First-principles data

At the HSE06 level, the arsenic–oxygen complex (As(Si)–O(i)) in alpha-quartz SiO2 (charge 0, spin 1/2, about C1 symmetry, nucleus: O with 1 Si at 1.62 Å and 1 As at 1.78 Å, 2.2 Å from the atom with the most spin) shows a smallest-magnitude principal value of the ¹⁷O hyperfine tensor of 12.8 MHz, a ¹⁷O principal hyperfine coupling constant (middle by magnitude) of 13.7 MHz, a principal component of A(¹⁷O) with the largest absolute value of -78.1 MHz and a core-polarisation term of the isotropic ¹⁷O HFCC of 24.9 MHz. According to HSE06, the nitrogen–hydrogen complex (N(O)–H(i)) in corundum (Al2O3) (charge -1, spin 1/2, about C1 symmetry, nucleus: O with 4 Al at 1.85 to 1.94 Å and 1 H at 2.03 Å, 2.03 Å from the atom with the most spin) (remark: this charge is never the stable one) has a smallest-magnitude principal value of the ¹⁷O hyperfine tensor of -31.8 MHz, a ¹⁷O principal hyperfine coupling constant (middle by magnitude) of -31.8 MHz, a principal component of A(¹⁷O) with the largest absolute value of -59.5 MHz and a core-polarisation term of the isotropic ¹⁷O HFCC of 6.77 MHz. At the HSE06 level, gold at the hafnium position (Au(Hf)) in monoclinic HfO2 in #14 (charge 0, spin 1/2, about C1 symmetry, nucleus: O with 3 Hf at 2.06 to 2.16 Å and 1 O at 2.36 Å, 2.36 Å from the atom with the most spin) (remark: this charge is never the stable one) shows a smallest-magnitude principal value of the ¹⁷O hyperfine tensor of -5.23 MHz, a ¹⁷O principal hyperfine coupling constant (middle by magnitude) of -5.95 MHz, a principal component of A(¹⁷O) with the largest absolute value of -95.6 MHz and a core-polarisation term of the isotropic ¹⁷O HFCC of 25.4 MHz. According to HSE06, Sn on Ga's site next to interstitial O in InGaZnO4 in P2/m (Ga and Zn ordered in rows, charge 0, spin 1/2, about C1 symmetry, nucleus: O with 1 Ga at 1.96 Å and 3 In at 2.14 to 2.32 Å, 2.38 Å from the atom with the most spin) (remark: this charge is never the stable one) has a smallest-magnitude principal value of the ¹⁷O hyperfine tensor of -15.3 MHz, a ¹⁷O principal hyperfine coupling constant (middle by magnitude) of -15.3 MHz, a principal component of A(¹⁷O) with the largest absolute value of -62.5 MHz and a core-polarisation term of the isotropic ¹⁷O HFCC of 13.2 MHz. At the HSE06 level, C on O's site in wurtzite ZnO in P63mc (charge -1, spin 1/2, about C1 symmetry, nucleus: O with 4 Zn at 1.96 to 2.04 Å, 3.19 Å from the atom with the most spin) shows a smallest-magnitude principal value of the ¹⁷O hyperfine tensor of -19.8 MHz, a ¹⁷O principal hyperfine coupling constant (middle by magnitude) of -19.9 MHz, a principal component of A(¹⁷O) with the largest absolute value of -37.5 MHz and a core-polarisation term of the isotropic ¹⁷O HFCC of 4.59 MHz. At the HSE06 level, Sc on In's site in bixbyite In2O3 in Ia-3 (charge +1, spin 1/2, on the In site with 6 O at a mean 2.19 Å, about C1 symmetry, nucleus: O with 4 In at 2.12 to 2.30 Å, 2.74 Å from the atom with the most spin) shows a smallest-magnitude principal value of the ¹⁷O hyperfine tensor of 5.98 MHz, a ¹⁷O principal hyperfine coupling constant (middle by magnitude) of 6.31 MHz, a principal component of A(¹⁷O) with the largest absolute value of -43.3 MHz and a core-polarisation term of the isotropic ¹⁷O HFCC of 14.3 MHz. At the HSE06 level, nitrogen in an interstitial position (N(i)) in ordered Hf0.5Zr0.5O2 in #7 (polar orthorhombic phase, Hf and Zr in alternate (001) planes, charge +2, spin 1/2, about C1 symmetry, nucleus: O with 1 N at 1.31 Å, 2 Hf at 2.17 to 2.29 Å and 1 Zr at 2.74 Å, 1.31 Å from the atom with the most spin) shows a smallest-magnitude principal value of the ¹⁷O hyperfine tensor of 16.8 MHz, a ¹⁷O principal hyperfine coupling constant (middle by magnitude) of 19.0 MHz, a principal component of A(¹⁷O) with the largest absolute value of -89.7 MHz and a core-polarisation term of the isotropic ¹⁷O HFCC of 27.7 MHz.